Computed values

reactant adduct in the vapor-phase ligand-exchange step Nb(CH3)Cl4 + Al(CH3)3 → Nb(CH3)2Cl3 + Al(CH3)2Cl, total electron spin 0 by ωB97X-D3(BJ) → interatomic distance R(Nb-Cl) for the bond cleaved during the reaction 2.37 Å, Nb-Cl Mayer bond order (bond broken by the reaction) 0.93, interatomic distance R(Al-C) for the bond cleaved during the reaction 1.97 Å, Al-C Mayer bond order (bond broken by the reaction) 1.05, d(Nb–C) for the bond formed by the reaction 3.99 Å, Mayer bond order of the new Nb–C bond made by the reaction 0.00
the reactant complex of the gas-phase protolysis Nb(CH3)3Cl2 + CH3OH → Nb(CH3O)(CH3)3Cl + HCl, singlet by ωB97X-D3(BJ) → interatomic distance R(Nb-Cl) for the bond cleaved during the reaction 2.41 Å, Nb-Cl Mayer bond order (bond broken by the reaction) 0.94, interatomic distance R(H-O) for the bond cleaved during the reaction 0.97 Å, H-O Mayer bond order (bond broken by the reaction) 0.92, d(Nb–O) for the bond formed by the reaction 2.32 Å, Mayer bond order of the new Nb–O bond made by the reaction 0.28